Computed values

| formula | space group | system | method | remark | result | measured |
|---|---|---|---|---|---|---|
| Th2AsO2I | P4mm | - | r2SCAN | - | shear modulus (VRH average) 34.08 GPa; VRH Young's modulus 80.26 GPa; C11 166.2 GPa; C12 18.39 GPa; C13 24.51 GPa | - |
| CuInI4 | P-3m1, No. 164 | (0001)-plane biaxial strain: +2.4% | PBE+D3(BJ) | - | mean atomic volume 32.3 Å³/atom | - |
| ruthenium oxide | P4_2/mnm, No. 136 | - | PBEsol | - | density of states N(E) averaged over approximately E_F ± 0.2 eV 0.545 states/eV per atom | - |
| ScTaO4 | C2/c | - | PBE | - | theoretical electronic band gap 3.67 eV | - |
| In4SeS | P3m1 | - | LDA | - | theoretical electronic band gap 0.00 eV | - |
| Sr2ZrTiO6 | P4mm, No. 99 | at p = 4 GPa | PBEsol | doubtful | hole effective mass (harmonic mean over directions) 1.279 m₀ | - |
| KLaZrTiO6 | P2/m | at 3 GPa | HSE06 | - | theoretical minimum vertical band gap 3.993 eV | - |
| BaSrO2 | P4/mmm | at 12 GPa | HSE06@PBE | - | theoretical minimum vertical band gap 3.255 eV | - |
| beta-silicon nitride | P6_3/m, No. 176 | - | HSE06@PBE | - | theoretical minimum vertical band gap 6.088 eV | Si3N4 (γ, spinel, Fd-3m): band gap = 5.05 eV (direct) |
| Sn2GeSiO8 | C2 | - | PBEsol | - | theoretical minimum vertical band gap 2.593 eV | - |
| MgSnO2 | P4mm, No. 99 | at p = 2 GPa | r2SCAN+D3(BJ) | - | theoretical electronic band gap 1.42 eV | - |
| Ge11Si | Cm, No. 8 | (010)-plane biaxial strain: -0.5% | PBEsol | - | mean atomic volume 22.5 Å³/atom | - |
| Cu2InAlS4 | P-3m1 | - | PBEsol | - | hole effective mass (harmonic mean over directions) 0.753 m₀ | - |
| spinel cadmium chromium selenide | Fd-3m, No. 227 | - | PBEsol | - | theoretical electronic band gap 0.15 eV | optical gap = 1.3 eV (spinel, 298 K) |
| ZrMoN2 | P-3m1, No. 164 | - | SevenNet-l3i5 (machine-learned potential) | - | C44 110.3 GPa | - |
| ZrTaTi2Si4 | Cmmm, No. 65 | -1% uniaxial deformation along [100] | PET-OMAD-S (machine-learned potential) | - | mean atomic volume 15.4 Å³/atom | - |